Calculations on Co3MnNi2Pt2 (P-4m2, #115) (pressure: 4 GPa) with r2SCAN yield an a of 3.654 angstrom, a cell length c of 7.269 angstrom, a crystal density of 12.65 g/cm³, a mean nearest-neighbor separation of 2.541 angstrom, a minimum first-shell distance around Co of 2.516 angstrom and a distance from cobalt to the furthest atom in its first coordination sphere of 2.639 angstrom.